DFT results

Calculations on the (100) surface of Pd7InGe2 (space group I4/mmm) (6.0 Å film) with rev-vdW-DF2 (remark: doubtful) yield a DOS within ~0.2 eV of EF of 0.385 states/eV per atom.

Calculations on the (001) surface plane of Pd-Ni-Sn compound PdNi2Sn4 (space group C2/m, monoclinic) (5.1 Å film) with PBEsol (remark: doubtful) yield a DOS within ~0.2 eV of EF of 0.654 states/eV per atom.

Calculations on the (100) surface plane of hafnium phosphide Hf3P (space group I-4, tetragonal) (10.6 Å film) with r2SCAN yield a DOS within ~0.2 eV of EF of 0.719 states/eV per atom.

Calculations on the (110) surface of Sc8AgGa2 (space group C2/m) (4.4 Å film) with PBEsol yield a DOS within ~0.2 eV of EF of 1.550 states/eV per atom.